DFT results

ZrHf3O8 in No. 1
functional: r²SCAN
atomic volume: 11.2 Å^3/atom

InY3Se5 in No. 10
functional: r²SCAN+rVV10
atomic volume: 28.4 Å^3/atom

Ca3TeO6 in Pna21, no spin
functional: r²SCAN+rVV10
atomic volume: 13.7 Å^3/atom

YUO4 in R-3m
functional: r²SCAN
atomic volume: 12.8 Å^3/atom